Computed values

formula  symmetry  method  r²SCANh bandgap E$_{g}$ [eV]  offset of the lowest direct bandgap above the fundamental bandgap with the r2SCANh hybrid functional [eV]
FeHPO$_{4}$·H$_{2}$O  #4  r2SCANh  3.10  0.00
Ca$_{4}$FeO$_{5}$  #166  r2SCANh  2.36  0.14
Be2MnO3  Cmc21  r2SCANh  4.11  0.82